{"compound": "orthorhombic La₄GaSn₃", "space_group": "Pmm2", "system": "Pb on the Ga site, substituted fraction x = 1/4", "method": "PET-MAD-S 1.6 (machine-learned potential)", "energy of substitution [eV]": -0.21}
{"compound": "Hf₂PtS₃Se₃", "system": "neutral S vacancy (site 1 of 3) in a sheet, supercell size: 27 atoms", "method": "HISS+SOC", "calculated largest energy gap near the Fermi level [eV]": 0.933, "calculated electronic gap between occupied and empty levels [eV]": 0.933}
{"compound": "cubic Mn₄Fe₇RhSi₄", "space_group": "P4̄3m", "method": "PET-OMat-S (machine-learned potential)", "K_0 [GPa]": 259}
{"compound": "orthorhombic Mo₂RhCo₅", "space_group": "Amm2", "system": "Ta on the Mo site (site 1 of 2), substituted fraction x = 1/8", "method": "DFT (PBEsol)", "energy of substitution [eV]": -0.83}
{"compound": "orthorhombic ordered In₀.₈₇₅Al₀.₁₂₅Sb", "space_group": "Amm2", "system": "neutral Sb vacancy (site 4 of 4), supercell size: 32 atoms", "method": "r2SCAN meta-GGA", "average displacement of first-nearest-neighbor atoms away from the defect site [angstrom]": -0.238, "largest displacement of a host atom [angstrom]": 0.797}
{"compound": "hexagonal BaPd₅", "space_group": "P6/mmm", "system": "K on the Ba site, substituted fraction x = 1/6", "method": "DFT (PBEsol)", "electronic density of states near the Fermi level (within about 0.4 eV) [states/eV per atom]": 0.887}
{"compound": "C14 TiZn₂", "method": "DFT (PBEsol)", "electronic density of states near the Fermi level (within about 0.4 eV) [states/eV per atom]": 0.710, "spin polarization near the Fermi level [%]": -16.37, "maximum spin magnetic moment on a single atom [μ_B]": 0.960}
{"compound": "NbCoGe", "space_group": "F-43m", "system": "W substituting for Nb, 1 in 8", "method": "HSE06 hybrid DFT", "remark": "doubtful: it includes the strain energy of another functional's geometry", "energy of substitution [eV]": 2.22}
{"compound": "orthorhombic BaAl₂Se₂Te₂", "space_group": "Cccm", "system": "neutral Al vacancy, vs. pure elements, 28 atoms/cell", "method": "r2SCAN meta-GGA", "defect formation energy [eV]": 3.85}
{"compound": "tetragonal RbCl₂F", "space_group": "P4/mmm", "method": "vdW-DF3-opt1", "calculated minimum vertical band gap [eV]": 2.548}
{"compound": "rhombohedral MgSn₄Te₅", "space_group": "R3̄m", "method": "DFT (PBEsol)", "minimum optical phonon frequency ω_min at the Γ point (imaginary modes negative) [cm⁻¹]": 40.12}
{"compound": "orthorhombic Nb₂WRuO₈", "space_group": "Cmmm", "system": "(010)-oriented surface, t_film = 10.3 Å", "method": "vdW-DF3-opt2", "work function [eV]": 4.35}